First-principles data

Formula  Space group  Method  Remark  Energy of mixing from MgAl2Te4 and MgIn2Te4 in the Ama2 structure [meV/atom]
ordered MgAl$_{1.5}$In$_{0.5}$Te$_{4}$  No. 6  sX-LDA  doubtful: it includes the strain energy of another functional's geometry  4.388